First-principles data

diffusion of the pair of substitutional Zn and a vacancy on Si sites along the (110) twin boundary in MnP-type NiSi | DFT (PBEsol) (remark: not checked against measurements) | segregation energy from the same defect in bulk NiSi (negative if bound) -0.97 eV